RPBE predicts that P at the coincidence-site interface joining Mo(001) to TiN(001) (solute coverage 1 atom per 0.79 nm², 8:9 coincidence cell, 45° rotation, TiN strained -0.7% and -0.7%) (remark: not checked against measurements; an idealized interface, with no sites tried inside the TiN) has a segregation energy from a substitutional site in bulk Mo (negative if bound) (most stable site) of -2.41 eV.
DFT-r2SCAN gives W at the Σ13 (510)[001] symmetric tilt grain boundary in bcc Mo (substituting for Mo 3.5 Å from the boundary plane, one solute atom per 0.76 nm²) (remark: this method missed its lab check) a segregation energy from a substitutional site in bulk Mo (negative if bound) of 0.04 eV.